RbF$_{2}$ (I4/mmm, No. 139) (+3% [100] uniaxial strain, lateral dimensions fixed) was studied in GGA-PBEsol, where its density of states within about 0.2 eV of the Fermi energy equals 1.261 states/eV per atom, its average Fermi velocity equals 1.487 10⁵ m/s, its ΔE vs. the undeformed cell equals 1.797 meV per atom and its uniaxial normal stress (compression negative) equals 1.018 GPa.
Within r²SCAN, Pd$_{2}$RhAl (P4/mmm, No. 123) is found to have a density of states within about 0.2 eV of the Fermi energy of 0.898 states/eV per atom and an average Fermi velocity of 3.884 10⁵ m/s.
HfPdAgSi$_{2}$ (I$\bar{4}$m2, No. 119) (lattice fixed to that of HfPdCuSi$_{2}$) was studied in GGA-PBEsol, where its density of states within about 0.2 eV of the Fermi energy equals 0.277 states/eV per atom, its direction-averaged Drude plasma frequency equals 4.797 eV, its intraband plasma frequency ω$_{p}$ (E ∥ ab) equals 4.676 eV, its ω$_{p}$ ∥ c equals 5.031 eV, its product of resistivity and electron mean free path, averaged over directions equals 14.15 10⁻¹⁶ Ω m² and its ρ$_{0λ}$ within the basal plane equals 14.88 10⁻¹⁶ Ω m².
Sc$_{4}$ZrCu (P4/mmm, No. 123) was studied in r²SCAN, where its density of states within about 0.2 eV of the Fermi energy equals 1.171 states/eV per atom, its direction-averaged Drude plasma frequency equals 2.855 eV, its intraband plasma frequency ω$_{p}$ (E ∥ ab) equals 3.208 eV, its ω$_{p}$ ∥ c equals 1.970 eV, its product of resistivity and electron mean free path, averaged over directions equals 15.71 10⁻¹⁶ Ω m² and its ρ$_{0λ}$ within the basal plane equals 13.64 10⁻¹⁶ Ω m².
Within HSEsol, Lu$_{4}$S (R$\bar{3}$m, No. 166) is found to have a density of states within about 0.2 eV of the Fermi energy of 0.856 states/eV per atom.
Mo$_{6}$RhAg (Pm$\bar{3}$, No. 200) was studied in r²SCAN, where its density of states within about 0.2 eV of the Fermi energy equals 1.130 states/eV per atom.
Ga$_{5}$N$_{4}$Sb (Cm, No. 8) was studied in r2SCAN+D4+SOC (remark: doubtful), where its density of states within about 0.2 eV of the Fermi energy equals 0.093 states/eV per atom.
dhcp palladium (P6$_{3}$/mmc, No. 194) (+1.6% [11$\bar{2}$0] uniaxial strain, lateral dimensions fixed) was studied in GGA-PBEsol, where its density of states within about 0.2 eV of the Fermi energy equals 2.201 states/eV per atom, its average Fermi velocity equals 2.332 10⁵ m/s, its ΔE vs. the undeformed cell equals 3.188 meV per atom and its uniaxial normal stress (compression negative) equals 3.977 GPa.
Within BLYP, Zr$_{4}$AuZn$_{3}$ (P4/mmm, No. 123) is found to have a density of states within about 0.2 eV of the Fermi energy of 0.651 states/eV per atom.
Within r²SCAN, CrIn$_{4}$ (Im$\bar{3}$m, No. 229) is found to have a density of states within about 0.2 eV of the Fermi energy of 0.169 states/eV per atom.
Within GGA-PBEsol, Zr2Co2Cu (Immm) is found to have a density of states within about 0.2 eV of the Fermi energy of 0.919 states/eV per atom, a Hill-averaged shear modulus G$_{H}$ of 37.49 GPa, a Young's modulus (Voigt–Reuss–Hill average) of 104.6 GPa, a Poisson's ratio (Voigt–Reuss–Hill average) of 0.394, a longitudinal sound velocity v$_{l}$ (polycrystalline) of 5.149 km s⁻¹ and an aggregate shear-wave velocity V$_{S}$ of 2.150 km s⁻¹.
Pd$_{2}$AuIn$_{3}$ (P$\bar{3}$m1, No. 164) was studied in LDA, where its density of states within about 0.2 eV of the Fermi energy equals 0.251 states/eV per atom.